Calculated properties

| compound | symmetry | system | theory | RMS displacement of Ge along one axis at 298 K (r2SCAN) [angstrom] |
|---|---|---|---|---|
| Sc3GeS2 | No. 71 | - | r²SCAN, harmonic | 0.071 |
| TbIrGe | No. 62 | element: Ge | r²SCAN, harmonic | 0.074 |